1. Si(100)-(2×1):H,NH2 with one of each on every dimer and all NH2 along the same edge of the row, surface N atom (bonded to 2 H and Si, and to Ga of the adsorbate; donating an H bond to N; 0.1 Å below the adsorbate-free surface's top heavy atom) beside intact adsorbed GaMe3, θ = 0.85 nm⁻²: r2SCAN+rVV10 shortest bond length N-H 1.02 Å, longest bond length N-H 1.03 Å, bond length N-Si 1.81 Å, bond length N-Ga (to the adsorbate) 2.15 Å, hydrogen-bond length from H to its acceptor (donated to N) 2.28 Å